Q: What does r2SCAN+rVV10 give for an unsupported (011) nanosheet comprising 8 cationic layers of orthorhombic Pbcn-HfO2 (indexed on a 4.9 × 5.7 × 5.2 Å cell, bare) (remark: this method missed its lab check)?
A: The change from the bulk in the spacing between cation layers 1 and 2 (counted from the surface, mean of both faces) is -19.8 %, the change from the bulk in the spacing between cation layers 2 and 3 (counted from the surface, mean of both faces) is 2.2 %, the change from the bulk in the spacing between cation layers 3 and 4 (counted from the surface, mean of both faces) is 3.4 % and the change from the bulk in the spacing between cation layers 4 and 5 (counted from the surface, mean of both faces) is -4.1 %.

Q: What does r2SCAN+rVV10 give for a freestanding ZrO2 thin film with (111) surfaces and 5 cation layers derived from the cubic P-43m structure (at -1.5% biaxial strain, bare, held to its symmetry) (remark: this method missed its lab check; keeps its phase only while its symmetry is held)?
A: The change from the bulk in the spacing between cation layers 1 and 2 (counted from the polarization's positive face) is -1.8 %, the change from the bulk in the spacing between cation layers 2 and 3 (counted from the polarization's positive face) is -0.1 %, the change from the bulk in the spacing between cation layers 3 and 4 (counted from the polarization's positive face) is 0.0 % and the change from the bulk in the spacing between cation layers 4 and 5 (counted from the polarization's positive face) is -1.8 %.

Q: What does r2SCAN+rVV10 give for a slab model of the antipolar orthorhombic Pbca Hf0.5Zr0.5O2 (100) surface (free-standing, 6 cation layers) (indexed on a 10.0 × 5.2 × 5.1 Å cell, Hf and Zr in alternate planes, in-plane lattice relaxed, with areas as cut, bare) (remark: this method missed its lab check)?
A: The change from the bulk in the spacing between cation layers 1 and 2 (counted from the surface, mean of both faces) is -2.5 %, the change from the bulk in the spacing between cation layers 2 and 3 (counted from the surface, mean of both faces) is 0.1 % and the change from the bulk in the spacing between cation layers 3 and 4 (counted from the surface, mean of both faces) is -0.4 %.

Task: estimate the r2SCAN+rVV10 result for a free-standing θ-Al2O3(001) slab (C2/m) with 6 cation layers (indexed on a 11.8 × 2.9 × 5.6 Å cell, 2×1 cell, with 2 HF taken up on each face per 34 Å² cell) (remark: not checked against measurements).
Answer: change from the bulk in the spacing between cation layers 1 and 2 (counted from the surface, mean of both faces) 0.0 %, change from the bulk in the spacing between cation layers 2 and 3 (counted from the surface, mean of both faces) 0.1 % and change from the bulk in the spacing between cation layers 3 and 4 (counted from the surface, mean of both faces) 0.0 %